Formula	Space group	Theory	Result
MgMnF5	P21/c	r²SCAN+U shifted to the HSE06 gap	refractive index along the c axis at 589 nm 1.43; RI at 589 nm (along b) 1.52; refractive index at 589 nm normal to the bc plane 1.52
tetragonal UPdAs₂	P4/nmm	r2SCAN	U 6d projected DOS at the Fermi level (states/eV per U atom) 0.14; U 5f projected DOS at the Fermi level (states/eV per U atom) 0.95; Pd 4d projected DOS at the Fermi level (states/eV per Pd atom) 0.28; As 4s projected DOS at the Fermi level (states/eV per As atom) 0.009; As 4p projected DOS at the Fermi level (states/eV per As atom) 0.14
Gd2ZnFeO6	R-3	r²SCAN+U	calculated bandgap 0.0 eV
BaPt2Si4	I4/mmm	r2SCAN	plasma frequency ωp 4.42 eV; vF,rms 5.87 ×10⁵ m/s; ρ0λ product 15.9 ×10⁻¹⁶ Ω m²; smallest principal plasma frequency 4.31 eV; maximum plasma frequency 4.63 eV; product of resistivity and electron mean free path along the most favourable axis 14.1 ×10⁻¹⁶ Ω m²